Relaxed structures from a DFT study of these cases:
- an O vacancy with added N near the interface of monoclinic HfO2(001) on amorphous SiO2
- an O vacancy near the interface of monoclinic HfO2(001) on amorphous SiO2

They can include metastable forms and reference structures, such as a clean host or a free molecule. Learned potentials proposed many of the starting structures, and made any amorphous part.

A periodic cell (Hf50NO177Si39, charge +4, net moment 1 μB), relaxed in r2SCAN:
267
Lattice="11.4649 0 0 0.1224 11.5557 0 0 0 26.6217" pbc="T T T"
O 10.495 1.839 0.045
O 0.546 4.081 0.021
O 5.973 4.142 0.148
O 2.928 8.642 0.074
O 7.95 8.861 0.133
O 3.488 11.325 0.117
O 1.245 6.727 0.225
O 2.773 2.27 0.504
O 0.607 9.286 0.468
O 7.424 0.293 0.6
O 9.636 5.247 0.592
Hf 5.675 11.357 0.654
O 5.585 6.8 0.784
Hf 3.617 6.767 0.866
Hf 10.015 9.001 0.94
Hf 7.7 4.542 1.147
Hf 0.751 2.231 1.182
Hf 9.126 0.785 1.335
Hf 4.56 3.153 1.424
Hf 2.396 10.077 1.532
Hf 0.145 5.584 1.559
O 8.243 2.748 1.703
O 3.541 4.913 1.747
Hf 6.855 7.975 1.67
O 1.18 0.306 1.762
O 5.821 9.687 1.847
O 10.644 7.357 2.011
O 5.412 1.442 2.359
O 10.101 10.693 2.382
O 0.898 3.756 2.526
O 7.774 6.125 2.46
O 3.279 8.321 2.551
O 10.777 1.747 2.696
O 6.233 4.052 2.718
O 8.604 8.652 2.733
O 3.835 10.935 2.787
O 1.61 6.254 2.885
O 8.116 0.581 3.242
O 3.48 2.838 3.232
O 10.349 5.124 3.253
O 1.222 9.72 3.25
O 5.891 7.57 3.479
Hf 7.094 2.303 3.606
Hf 0.312 11.546 3.611
Hf 2.577 4.631 3.709
Hf 9.505 6.955 3.702
Hf 4.814 9.323 3.727
Hf 3.945 1.022 4.017
Hf 10.845 3.348 4.108
Hf 6.301 5.679 4.138
Hf 1.752 7.93 4.108
Hf 8.647 10.319 4.059
O 1.908 0.769 4.41
O 8.824 3.046 4.446
O 6.636 10.025 4.441
O 4.302 5.382 4.481
O 11.216 7.55 4.592
O 5.845 1.313 5.012
O 10.525 10.538 5.034
O 1.279 3.631 5.104
O 8.202 5.917 5.116
O 3.628 8.242 5.153
O 11.116 1.456 5.314
O 6.563 3.775 5.314
O 4.354 10.72 5.34
O 2.047 6.066 5.448
O 8.935 8.377 5.409
O 3.563 2.052 5.893
O 1.342 8.981 5.917
O 8.261 11.301 5.916
O 10.479 4.364 5.956
O 5.95 6.601 6.045
Hf 1.56 1.734 6.254
Hf 8.472 4.043 6.259
Hf 10.841 8.622 6.333
Hf 6.266 10.954 6.267
Hf 3.921 6.36 6.362
Hf 9.895 0.402 6.668
Hf 5.29 2.743 6.656
Hf 3.082 9.666 6.716
Hf 0.746 5.059 6.773
Hf 7.69 7.342 6.775
O 2.112 11.455 7.047
O 8.943 2.214 7.104
O 6.719 9.124 7.132
O 4.389 4.553 7.177
O 11.281 6.853 7.269
O 6.184 1.056 7.646
O 1.639 3.37 7.728
O 10.843 10.277 7.652
O 8.569 5.625 7.778
O 3.978 7.968 7.762
O 0.067 1.302 7.936
O 6.99 3.608 7.902
O 4.764 10.518 7.915
O 2.434 5.919 8.065
O 9.324 8.169 8.124
O 4.257 2.441 8.518
O 1.974 9.311 8.503
O 8.79 0.058 8.553
O 11.1 4.704 8.643
O 6.623 7 8.705
Hf 7.888 1.851 8.828
Hf 5.628 8.788 8.917
Hf 1.04 11.12 8.863
Hf 3.304 4.199 8.959
Hf 10.237 6.505 9.07
Hf 4.624 0.601 9.239
Hf 7.072 5.12 9.268
Hf 0.153 2.879 9.356
Hf 2.464 7.584 9.406
Hf 9.353 9.831 9.369
O 2.661 0.254 9.664
O 9.602 2.46 9.845
O 7.365 9.478 9.808
O 0.502 7.145 9.918
O 5.146 4.915 9.974
O 6.556 0.777 10.25
O 11.215 10.121 10.223
O 1.992 3.155 10.312
O 4.359 7.713 10.397
O 0.407 0.987 10.544
O 7.291 3.251 10.452
O 5.067 10.223 10.473
O 8.706 5.443 10.583
O 2.78 5.558 10.647
O 9.719 7.851 10.928
O 4.307 1.628 11.041
O 2.096 8.879 11.112
O 8.916 10.82 11.246
O 11.203 3.916 11.252
Hf 6.942 10.683 11.441
Hf 2.286 1.187 11.532
Hf 9.197 3.56 11.555
Hf 4.482 5.906 11.67
Hf 0.201 8.276 11.742
Hf 6.073 2.274 11.778
Hf 3.836 9.455 11.928
Hf 10.731 11.505 11.87
N 6.492 6.885 11.955
Hf 1.521 4.525 12.054
O 6.878 8.058 12.06
O 3.114 11.166 12.377
O 4.971 3.871 12.54
O 1.461 6.82 12.544
Hf 8.848 6.796 12.506
O 10.973 9.799 12.738
O 7.178 0.767 12.809
O 9.608 1.679 12.753
O 2.541 2.849 12.836
O 7.618 3.155 12.995
O 3.929 7.691 13.026
O 5.587 10.456 13.043
O 0.728 0.611 13.086
O 9.458 4.924 13.142
O 3.228 5.37 13.303
O 10.657 6.989 13.381
O 4.784 1.556 13.594
Si 8.223 1.77 13.635
Si 3.975 3.04 13.598
Si 2.65 6.862 13.65
O 0.56 4.638 13.755
Si 10.718 5.454 14.113
O 1.61 9.783 14.242
Si 5.225 11.554 14.23
O 8.185 7.192 14.303
Si 0.91 11.289 14.453
O 4.029 10.896 15.045
O 10.86 11.111 15.033
O 3.818 3.464 15.091
O 2.201 7.37 15.104
O 8.192 1.742 15.24
O 6.225 0.227 15.339
O 1.677 0.427 15.619
Si 1.589 8.81 15.575
O 8.972 9.296 15.621
O 10.424 5.248 15.662
Si 8.321 7.808 15.807
O 11.508 8.733 16.002
Si 10.389 9.925 16.063
Si 6.897 1.391 16.238
Si 3.007 11.103 16.285
O 5.962 2.714 16.387
O 6.846 7.858 16.415
Si 4.577 3.57 16.518
O 4.78 5.15 16.741
O 2.474 9.607 16.676
O 9.19 7.005 16.928
Si 10.336 5.888 17.169
O 3.53 0.344 17.507
O 0.294 6.552 17.543
O 10.333 10.55 17.521
O 3.525 2.98 17.571
O 4.646 7.703 17.643
O 7.223 0.795 17.691
Si 6.142 8.335 17.788
O 6.353 9.927 17.83
Si 4.298 6.14 17.945
O 2.73 5.981 18.207
Si 3.114 1.657 18.395
O 10.039 4.811 18.361
O 1.54 1.579 18.711
Si 7.059 11.089 18.716
Si 1.306 6.414 18.806
Si 10.104 10.664 19.115
O 5.167 5.645 19.213
O 6.748 7.741 19.18
O 8.498 10.695 19.357
O 10.73 0.44 19.616
O 1.431 7.812 19.578
O 4.015 1.695 19.712
Si 10.798 4.456 19.796
O 0.715 5.297 19.807
Si 0.446 1.494 19.917
O 10.8 9.407 19.866
O 5.981 11.366 19.879
O 11.163 2.91 19.999
Si 6.269 6.468 20.058
O 7.537 5.548 20.393
Si 0.781 8.974 20.468
O 1.847 10.204 20.468
Si 4.865 0.766 20.715
O 9.905 4.866 21.084
O 1.26 1.067 21.278
O 5.885 1.7 21.538
O 5.532 6.846 21.466
Si 8.413 5.021 21.642
Si 2.245 11.276 21.629
O 3.857 11.549 21.617
O 5.255 4.208 21.921
O 0.583 8.507 22.018
O 7.787 3.594 22.156
Si 6.279 3.021 22.343
Si 5.049 5.707 22.504
O 8.342 6.126 22.86
O 3.539 5.86 23.008
O 1.747 10.617 23.059
Si 0.787 9.321 23.393
O 6.063 2.568 23.904
O 5.952 5.789 23.861
O 10.823 9.769 24.001
Si 7.349 6.524 24.081
O 10.142 0.678 24.294
O 1.614 4.917 24.331
O 7.114 8.093 24.339
O 11.367 2.946 24.363
Si 3.174 5.243 24.458
O 8.299 10.37 24.483
O 3.616 1.367 24.631
O 1.378 8.356 24.566
O 3.967 3.872 24.821
O 10.564 5.383 24.768
Si 9.826 10.745 24.778
Si 4.791 2.504 24.856
Si 0.314 4.362 25.027
Si 11.123 1.587 25.147
Si 7.291 9.39 25.287
O 8.026 5.931 25.481
O 3.53 6.242 25.642
O 1.139 1.016 25.664
O 5.954 10.18 25.707
Si 9.62 6.138 25.817
Si 2.759 1.056 25.963
O 10.098 7.642 26.03
Si 1.431 8.196 26.158
O 5.267 1.996 26.375
O 9.963 10.774 26.417

A periodic cell (Hf50NO177Si39, charge +3, net moment 2 μB), relaxed in r2SCAN:
267
Lattice="11.4649 0 0 0.1224 11.5557 0 0 0 26.6217" pbc="T T T"
O 0.536 4.078 0.025
O 10.473 1.843 0.077
O 2.893 8.638 0.065
O 7.947 8.857 0.118
O 3.432 11.311 0.079
O 1.196 6.729 0.204
O 6.105 4.153 0.277
O 2.772 2.285 0.497
O 0.595 9.3 0.483
O 7.441 0.261 0.606
O 9.654 5.283 0.552
Hf 5.671 11.398 0.629
O 5.502 7.005 0.712
Hf 3.588 6.78 0.869
Hf 10.003 9.015 0.946
Hf 0.769 2.233 1.178
Hf 7.727 4.504 1.191
Hf 4.689 3.187 1.341
Hf 9.117 0.789 1.362
Hf 2.395 10.09 1.513
Hf 0.135 5.582 1.55
O 3.595 4.92 1.748
Hf 6.833 8.002 1.657
O 1.175 0.306 1.765
O 8.279 2.697 1.788
O 5.844 9.732 1.884
O 10.641 7.36 2.01
O 5.46 1.463 2.359
O 10.119 10.697 2.396
O 0.907 3.769 2.523
O 7.748 6.165 2.456
O 3.275 8.349 2.551
O 10.803 1.752 2.72
O 8.613 8.669 2.735
O 6.28 4.043 2.797
O 3.834 10.965 2.771
O 1.635 6.263 2.857
O 3.517 2.848 3.21
O 10.327 5.114 3.235
O 8.122 0.555 3.272
O 1.228 9.726 3.258
O 5.865 7.57 3.474
Hf 7.118 2.293 3.625
Hf 0.322 11.548 3.611
Hf 2.618 4.62 3.662
Hf 9.498 6.96 3.683
Hf 4.818 9.342 3.709
Hf 3.962 1.052 3.987
Hf 10.862 3.352 4.104
Hf 6.313 5.691 4.134
Hf 1.759 7.932 4.094
Hf 8.656 10.308 4.068
O 1.923 0.786 4.406
O 8.851 3.029 4.486
O 4.314 5.378 4.497
O 6.646 10.007 4.469
O 11.217 7.547 4.588
O 5.85 1.302 5.03
O 10.534 10.534 5.048
O 1.295 3.632 5.098
O 8.209 5.915 5.122
O 3.63 8.241 5.152
O 11.128 1.455 5.328
O 4.355 10.719 5.336
O 6.582 3.771 5.352
O 2.053 6.074 5.445
O 8.939 8.375 5.41
O 3.577 2.067 5.893
O 1.348 8.982 5.916
O 8.269 11.303 5.936
O 10.496 4.38 5.955
O 5.958 6.615 6.05
Hf 1.578 1.737 6.24
Hf 8.489 4.038 6.263
Hf 3.928 6.364 6.349
Hf 10.849 8.627 6.317
Hf 6.268 10.958 6.26
Hf 9.905 0.402 6.669
Hf 5.303 2.744 6.659
Hf 3.092 9.667 6.701
Hf 0.769 5.058 6.753
Hf 7.697 7.342 6.771
O 2.117 11.454 7.045
O 8.963 2.215 7.13
O 6.732 9.127 7.145
O 4.405 4.561 7.192
O 11.299 6.856 7.271
O 6.194 1.058 7.664
O 1.657 3.377 7.729
O 10.853 10.278 7.658
O 8.585 5.631 7.788
O 3.986 7.972 7.763
O 0.081 1.305 7.944
O 7.006 3.604 7.918
O 4.771 10.522 7.913
O 2.441 5.923 8.072
O 9.336 8.172 8.12
O 4.27 2.446 8.532
O 1.983 9.313 8.504
O 8.8 0.053 8.567
O 11.104 4.698 8.639
O 6.63 6.995 8.706
Hf 7.89 1.84 8.835
Hf 5.638 8.786 8.905
Hf 1.05 11.12 8.856
Hf 3.314 4.201 8.953
Hf 10.256 6.503 9.041
Hf 4.641 0.597 9.241
Hf 0.16 2.879 9.349
Hf 7.085 5.116 9.264
Hf 2.47 7.59 9.398
Hf 9.36 9.828 9.366
O 2.67 0.261 9.662
O 7.376 9.458 9.816
O 9.614 2.448 9.859
O 0.51 7.138 9.924
O 5.174 4.938 9.993
O 11.221 10.112 10.226
O 6.563 0.752 10.27
O 1.994 3.162 10.313
O 4.362 7.712 10.399
O 0.415 0.982 10.547
O 7.297 3.231 10.46
O 5.071 10.222 10.468
O 8.688 5.426 10.613
O 2.807 5.557 10.658
O 9.708 7.843 10.926
O 4.31 1.628 11.047
O 2.1 8.871 11.117
O 11.207 3.919 11.255
O 8.921 10.811 11.256
Hf 2.291 1.191 11.526
Hf 6.948 10.632 11.465
Hf 9.202 3.538 11.559
Hf 4.502 5.934 11.662
Hf 0.199 8.27 11.738
Hf 6.082 2.248 11.782
O 6.56 6.913 11.918
Hf 3.843 9.459 11.921
Hf 10.738 11.498 11.866
Hf 1.529 4.529 12.043
N 6.676 8.165 12.149
O 3.095 11.161 12.37
O 4.992 3.88 12.534
O 1.465 6.822 12.55
Hf 8.831 6.762 12.465
O 10.989 9.796 12.741
O 7.184 0.743 12.827
O 9.613 1.667 12.763
O 2.549 2.86 12.83
O 7.621 3.136 13.005
O 3.939 7.698 13.031
O 0.722 0.624 13.097
O 9.457 4.912 13.143
O 5.552 10.488 13.053
O 3.247 5.378 13.3
O 10.642 6.981 13.36
O 4.785 1.575 13.597
Si 8.226 1.752 13.642
Si 3.984 3.066 13.584
Si 2.658 6.866 13.648
O 0.57 4.644 13.75
Si 10.722 5.455 14.095
Si 5.08 0.022 14.237
O 8.147 7.188 14.26
O 1.608 9.802 14.252
Si 0.894 11.301 14.459
O 10.84 11.111 15.03
O 3.822 3.469 15.084
O 2.205 7.382 15.1
O 3.999 10.932 15.052
O 8.192 1.727 15.25
O 6.201 0.234 15.353
O 1.64 0.434 15.646
O 10.431 5.248 15.645
Si 1.583 8.818 15.572
O 8.957 9.281 15.583
Si 8.293 7.798 15.765
O 11.499 8.732 15.988
Si 10.368 9.913 16.043
Si 6.892 1.391 16.244
Si 2.982 11.115 16.295
O 5.97 2.725 16.393
O 6.824 7.851 16.39
Si 4.58 3.577 16.509
O 4.772 5.16 16.725
O 2.461 9.613 16.683
O 9.159 6.991 16.887
Si 10.316 5.89 17.146
O 3.517 0.347 17.518
O 0.255 6.579 17.543
O 10.287 10.522 17.509
O 3.53 2.986 17.564
O 4.633 7.704 17.636
O 7.212 0.789 17.696
Si 6.139 8.313 17.779
O 6.375 9.901 17.834
Si 4.268 6.142 17.927
O 2.695 5.992 18.162
O 10.023 4.804 18.331
Si 3.114 1.669 18.395
O 1.538 1.604 18.702
Si 7.052 11.079 18.719
Si 1.282 6.42 18.791
Si 10.094 10.657 19.105
O 5.108 5.627 19.204
O 6.733 7.688 19.163
O 8.49 10.702 19.373
O 10.734 0.434 19.577
O 1.424 7.808 19.578
O 4.015 1.708 19.711
Si 10.777 4.451 19.769
O 0.697 5.289 19.779
Si 0.437 1.497 19.901
O 10.798 9.405 19.855
O 5.951 11.346 19.861
O 11.138 2.905 19.975
Si 6.233 6.422 20.046
O 7.488 5.474 20.357
Si 0.778 8.976 20.467
O 1.842 10.207 20.459
Si 4.862 0.767 20.708
O 9.877 4.863 21.046
O 1.247 1.069 21.26
O 5.915 1.687 21.502
O 5.508 6.804 21.456
O 3.724 0.002 21.607
Si 8.387 5.007 21.618
Si 2.235 11.281 21.625
O 5.264 4.172 21.945
O 0.576 8.511 22.012
O 7.792 3.584 22.18
Si 6.289 2.985 22.363
Si 5.055 5.674 22.524
O 8.324 6.163 22.778
O 3.551 5.79 23.044
O 1.732 10.623 23.046
Si 0.765 9.333 23.39
O 6.057 2.471 23.895
O 5.982 5.795 23.852
Si 7.37 6.56 24.038
O 10.793 9.79 23.963
O 10.117 0.687 24.307
O 1.681 4.723 24.328
O 7.104 8.126 24.291
O 11.245 2.974 24.383
Si 3.211 5.162 24.501
O 8.282 10.387 24.487
O 3.519 1.402 24.563
O 1.345 8.375 24.565
O 10.664 5.474 24.753
Si 9.81 10.75 24.782
Si 4.791 2.414 24.867
O 4.096 3.861 24.921
Si 0.319 4.355 25.031
Si 11.078 1.606 25.172
Si 7.276 9.396 25.283
O 8.093 5.987 25.395
O 1.109 1.067 25.675
O 3.469 6.215 25.653
O 5.938 10.179 25.705
Si 9.661 6.186 25.788
Si 2.747 1.079 25.95
O 10.124 7.695 26.015
Si 1.393 8.203 26.159
O 5.195 1.811 26.35
O 9.97 10.768 26.413

A periodic cell (Hf50NO177Si39, charge +3, net moment 2 μB), relaxed in r2SCAN:
267
Lattice="11.4649 0 0 0.1224 11.5557 0 0 0 26.6217" pbc="T T T"
O 0.533 4.075 0.025
O 10.469 1.842 0.077
O 2.89 8.635 0.066
O 7.943 8.854 0.119
O 3.427 11.307 0.079
O 1.193 6.724 0.205
O 6.099 4.149 0.277
O 2.766 2.281 0.496
O 0.591 9.296 0.484
O 7.437 0.259 0.605
O 9.652 5.279 0.556
Hf 5.668 11.395 0.627
O 5.498 7.001 0.716
Hf 3.584 6.777 0.87
Hf 9.999 9.013 0.947
Hf 0.764 2.231 1.178
Hf 7.72 4.503 1.19
Hf 4.682 3.183 1.34
Hf 9.113 0.788 1.362
Hf 2.391 10.087 1.514
Hf 0.131 5.579 1.551
O 3.589 4.916 1.747
Hf 6.829 8 1.659
O 1.17 0.304 1.765
O 8.273 2.696 1.787
O 5.839 9.73 1.884
O 10.637 7.359 2.011
O 5.455 1.46 2.358
O 10.114 10.696 2.396
O 0.902 3.767 2.523
O 7.744 6.164 2.457
O 3.271 8.347 2.552
O 10.798 1.75 2.72
O 8.609 8.668 2.737
O 6.275 4.042 2.797
O 3.828 10.963 2.772
O 1.631 6.262 2.856
O 3.511 2.846 3.209
O 10.323 5.114 3.237
O 8.118 0.554 3.272
O 1.222 9.724 3.257
O 5.862 7.57 3.477
Hf 7.114 2.293 3.624
Hf 0.318 11.547 3.61
Hf 2.612 4.618 3.662
Hf 9.493 6.958 3.683
Hf 4.814 9.341 3.71
Hf 3.957 1.051 3.986
Hf 10.856 3.35 4.105
Hf 6.308 5.69 4.135
Hf 1.755 7.93 4.094
Hf 8.652 10.308 4.068
O 1.917 0.784 4.406
O 8.844 3.03 4.486
O 4.309 5.379 4.496
O 6.642 10.007 4.47
O 11.212 7.547 4.587
O 5.845 1.302 5.028
O 10.528 10.534 5.048
O 1.289 3.632 5.097
O 8.205 5.916 5.123
O 3.626 8.24 5.153
O 11.123 1.455 5.328
O 4.351 10.719 5.337
O 6.576 3.772 5.353
O 2.046 6.074 5.443
O 8.934 8.374 5.413
O 3.571 2.067 5.888
O 1.343 8.983 5.915
O 8.264 11.303 5.937
O 10.489 4.38 5.956
O 5.954 6.612 6.055
Hf 1.573 1.738 6.239
Hf 8.481 4.043 6.265
Hf 3.922 6.363 6.348
Hf 10.845 8.625 6.318
Hf 6.264 10.958 6.261
Hf 9.9 0.402 6.669
Hf 5.297 2.744 6.657
Hf 3.087 9.666 6.701
Hf 0.76 5.061 6.753
Hf 7.693 7.342 6.774
O 2.115 11.456 7.047
O 8.959 2.219 7.128
O 6.727 9.126 7.147
O 4.396 4.558 7.189
O 11.288 6.855 7.269
O 6.19 1.061 7.661
O 1.645 3.377 7.728
O 10.846 10.277 7.659
O 8.575 5.632 7.793
O 3.983 7.972 7.764
O 0.075 1.304 7.944
O 6.999 3.609 7.923
O 4.766 10.522 7.914
O 2.435 5.925 8.063
O 9.328 8.172 8.125
O 4.252 2.439 8.524
O 1.976 9.311 8.5
O 8.796 0.059 8.566
O 11.101 4.701 8.644
O 6.622 6.998 8.718
Hf 7.892 1.85 8.831
Hf 3.302 4.199 8.947
Hf 5.632 8.788 8.909
Hf 1.045 11.119 8.854
Hf 10.249 6.505 9.051
Hf 4.631 0.601 9.235
Hf 0.155 2.879 9.35
Hf 7.075 5.122 9.275
Hf 2.468 7.586 9.394
Hf 9.358 9.83 9.364
O 2.667 0.248 9.668
O 7.37 9.474 9.815
O 9.608 2.454 9.861
O 0.508 7.148 9.916
O 5.15 4.91 9.985
O 11.218 10.116 10.226
O 6.557 0.772 10.258
O 1.99 3.149 10.315
O 4.357 7.707 10.403
O 0.411 0.982 10.546
O 7.296 3.244 10.464
O 5.069 10.217 10.473
O 8.698 5.439 10.609
O 2.779 5.551 10.643
O 9.722 7.848 10.929
O 4.31 1.624 11.045
O 2.097 8.884 11.109
O 11.204 3.92 11.257
O 8.918 10.818 11.252
Hf 6.944 10.675 11.438
Hf 2.289 1.18 11.525
Hf 9.199 3.555 11.561
Hf 4.481 5.907 11.661
Hf 0.203 8.279 11.733
Hf 6.076 2.268 11.78
Hf 3.834 9.453 11.922
Hf 10.732 11.502 11.864
Hf 1.524 4.52 12.045
N 6.487 6.881 11.975
O 6.888 8.051 12.061
O 3.116 11.163 12.386
O 4.972 3.861 12.548
O 1.462 6.822 12.537
Hf 8.853 6.786 12.492
O 10.977 9.799 12.74
O 7.176 0.76 12.817
O 9.609 1.672 12.764
O 2.539 2.842 12.834
O 7.618 3.148 13.007
O 3.925 7.7 13.034
O 5.589 10.444 13.044
O 0.726 0.607 13.089
O 9.464 4.917 13.15
O 3.231 5.371 13.299
O 10.659 6.986 13.377
O 4.78 1.543 13.599
Si 8.222 1.762 13.639
Si 3.972 3.028 13.593
Si 2.647 6.861 13.645
O 0.572 4.641 13.756
Si 10.727 5.453 14.107
O 1.604 9.775 14.244
Si 5.219 11.541 14.225
O 8.186 7.181 14.297
Si 0.903 11.281 14.45
O 4.025 10.879 15.043
O 10.854 11.104 15.036
O 3.808 3.445 15.088
O 2.191 7.36 15.101
O 8.187 1.726 15.246
O 6.215 0.211 15.341
O 1.671 0.415 15.62
Si 1.58 8.8 15.572
O 8.961 9.286 15.624
O 10.436 5.249 15.658
Si 8.314 7.794 15.798
O 11.499 8.726 16.001
Si 10.38 9.917 16.06
Si 6.889 1.374 16.238
Si 3.002 11.088 16.279
O 5.956 2.699 16.389
O 6.838 7.83 16.41
Si 4.569 3.555 16.511
O 4.765 5.137 16.726
O 2.466 9.595 16.675
O 9.181 6.994 16.924
Si 10.334 5.885 17.163
O 3.532 0.329 17.5
O 10.322 10.545 17.519
O 3.521 2.966 17.569
O 0.28 6.565 17.552
O 4.639 7.684 17.641
O 7.213 0.773 17.691
Si 6.142 8.3 17.789
O 6.37 9.889 17.834
Si 4.28 6.121 17.933
O 2.711 5.971 18.191
O 10.041 4.798 18.346
Si 3.116 1.639 18.39
O 1.542 1.559 18.702
Si 7.057 11.065 18.716
Si 1.298 6.414 18.807
Si 10.104 10.656 19.115
O 5.137 5.606 19.199
O 6.736 7.688 19.178
O 8.498 10.685 19.363
O 10.729 0.432 19.614
O 1.442 7.809 19.582
O 4.019 1.678 19.704
Si 10.792 4.446 19.786
O 0.703 5.297 19.806
Si 0.45 1.484 19.912
O 10.808 9.398 19.855
O 5.965 11.332 19.867
O 11.17 2.902 19.979
Si 6.245 6.413 20.052
O 7.504 5.473 20.367
Si 0.788 8.973 20.47
O 1.85 10.206 20.465
Si 4.871 0.751 20.71
O 9.886 4.842 21.063
O 1.264 1.066 21.271
O 5.92 1.682 21.497
O 5.507 6.793 21.456
Si 8.395 4.998 21.631
Si 2.248 11.275 21.634
O 3.861 11.546 21.616
O 5.263 4.163 21.945
O 0.582 8.508 22.014
O 7.791 3.577 22.188
Si 6.288 2.977 22.363
Si 5.054 5.664 22.525
O 8.33 6.154 22.791
O 3.55 5.784 23.044
O 1.74 10.616 23.053
Si 0.768 9.329 23.392
O 6.05 2.46 23.894
O 5.982 5.785 23.853
Si 7.368 6.551 24.044
O 10.797 9.79 23.963
O 10.111 0.685 24.308
O 1.676 4.724 24.329
O 7.099 8.118 24.295
O 11.243 2.97 24.383
Si 3.207 5.159 24.502
O 8.282 10.377 24.485
O 3.512 1.397 24.562
O 1.343 8.367 24.567
O 10.657 5.47 24.756
Si 9.809 10.746 24.782
Si 4.785 2.408 24.866
O 4.09 3.856 24.92
Si 0.315 4.352 25.031
Si 11.073 1.603 25.172
Si 7.274 9.39 25.284
O 8.086 5.98 25.405
O 1.103 1.062 25.675
O 3.468 6.211 25.654
O 5.937 10.176 25.704
Si 9.657 6.181 25.792
Si 2.741 1.074 25.95
O 10.119 7.692 26.016
Si 1.39 8.199 26.161
O 5.189 1.806 26.349
O 9.967 10.764 26.413
